Within WC, La$_{4}$CuO$_{7}$ (space group C2/m, no. 12) (+1.6% uniaxial strain parallel to [100]) is found to have a density of states within about 0.4 eV of the Fermi level of 0.065 states/eV per atom. Within RPA@r2SCAN, cubic strontium chloride is found to have an energy of formation of -2.9 eV per atom. In experiments on it, the formation enthalpy is -828.4 kJ/mol (298 K). Within GGA-PBEsol, Ga$_{3}$AlP$_{3}$As (space group Pmm2, no. 25) is found to have a bulk modulus of 81 GPa. Within r2SCAN meta-GGA, LaPt$_{4}$In (space group Cmmm, no. 65) is found to have a volume of 20 Å³ per atom. Within r2SCAN meta-GGA, Cu$_{2}$InAlS$_{2}$Se$_{2}$ (space group P1, no. 1) (under an applied pressure of 1.5 GPa) is found to have a volume of 21 Å³ per atom. ZrSn$_{2}$S$_{6}$ (space group P$\bar{3}$m1, no. 164) was studied in rev-vdW-DF2, where its mean electron mass equals 0.60 electron masses. Within GGA-PBEsol, cubic TbCu4Au (space group No. 216) is found to have a density of 11.73 g/cm³, a mean distance to the nearest neighbour of 2.613 Å, a lattice constant a of 7.017 Å and a mean distance from the Cu site to its 6 nearest neighbours of 2.481 Å. Measurements on it find a = 7.175 Å (AuBe5 type). Sr$_{6}$SiGeO$_{2}$ (space group P4/mmm, no. 123) was studied in DFT-LDA, where its volume equals 24 Å³ per atom. Within WC, PtIr2NiGe4 (space group Pm) is found to have a computed band gap of 0.0 eV. Within GGA-PBEsol, MoNi$_{3}$ (space group Pm$\bar{3}$n, no. 223) is found to have a lowest optical phonon at the zone centre (negative if imaginary) of 106.3 cm⁻¹. scandium iodide (space group Cmcm, no. 63) was studied in r2SCAN+D3(BJ)+SOC, where its volume equals 37 Å³ per atom. Within GGA-PBEsol, Hf$_{2}$Sn (space group P6$_{3}$/mmc, no. 194) (remark: without LO-TO splitting) is found to have a top optical phonon of 183 cm⁻¹.